Calculated properties

Calculations on Th₄Sb₃N₄ [Amm2] with r2SCAN yield an imaginary part of the dielectric constant due to interband transitions at 3 eV of 7.7 and an imaginary part of the dielectric constant due to interband transitions at 5 eV of 10.